orthorhombic O3SiZn (Ibam)
functional: GGA-PBEsol
remark: doubtful: a label or description may not fit the structure that was computed
mean electronic relative permittivity: 2.723

Zr2MnRh (P4/mmm), P4/mmm order with 33% unlike pairs
functional: MACE-MPA-0 (machine-learned potential)
volume: 16.9 Å³/atom

tetragonal AlBaFO4Sr2 (I4/mcm), (110) biaxial strain, ε = -1.6%
functional: r2SCAN+D3(BJ)-ATM
electron effective mass: 1.11 m_e

rhombohedral F2HTl (R-3m)
functional: HSE06 hybrid DFT
remark: without LO-TO splitting
highest zone-center phonon: 1335 cm-1

rhombohedral Ga2GeMgO6 (R3)
functional: r2SCAN meta-GGA
formation energy: -2.23 eV/atom

Nb6AlIn (Pm-3)
functional: SCAN
density of states within about 0.2 eV of the Fermi level: 1.285 states/eV per atom

orthorhombic Ga2SeSi (Aem2)
functional: vdW-DF-cx
volume: 23.9 Å³/atom

hexagonal Cu3V (P63/mmc)
functional: PBEsol+DMFT
remark: not the ground state
largest lasting moment of a d shell in the paramagnet: 2.458 μB
largest instantaneous moment of a d shell: 2.922 μB

VN (I4/mmm)
functional: rMS-RPBEl
density of states within about 0.4 eV of the Fermi level: 0.827 states/eV per atom

rhombohedral Ge5Pb3 (R3m)
functional: MACE-MPA-0 (machine-learned potential)
lowest optical phonon at the zone centre (negative if imaginary): 11.50 cm⁻¹

monoclinic C16H6S6 (C2/c), under an applied pressure of 6 GPa
functional: DD-r2SCANH
calculated band gap: 1.82 eV

tetragonal Nb6PdW (I4/mmm)
functional: mBEEF
density of states within about 0.2 eV of the Fermi level: 0.740 states/eV per atom